Simulation summary

AcNaSr2Te4 (P2/m, No. 10) by MACE-MPA-0 (machine-learned potential) → volume 37.6 Å³/atom